Simulation summary

Crystal, Symmetry, Method, AFQMC cohesive energy [eV/atom], Correlation fraction of the cohesive energy (E_coh^corr/E_coh) [%], experiment
monoclinic ScP₅, P2₁/m, AFQMC on cohesion (with the RPA's size correction), 4.10, 56, -
CdBeGe2N4, I-4, AFQMC on cohesion (with the RPA's size correction), 4.341, 50, -
YAlCO, P63mc, AFQMC on cohesion (with the RPA's size correction), 6.43, 30, -
cubic BaF₂, Fm3̄m, AFQMC on cohesion (with the RPA's size correction), 5.356, 25, cohesive energy 5.297 eV per atom
MgAl2SiN4, I-42m, AFQMC on cohesion (with the RPA's size correction), 5.562, 36, -
orthorhombic LiCaN, Pnma, AFQMC on cohesion (with the RPA's size correction), 3.50, 49, -
LiMgAs, F-43m, AFQMC on cohesion (with the RPA's size correction), 2.94, 39, -
cubic Ba₂ZnTeO₆, Fm3̄m, AFQMC on cohesion (with the RPA's size correction), 4.664, 46, -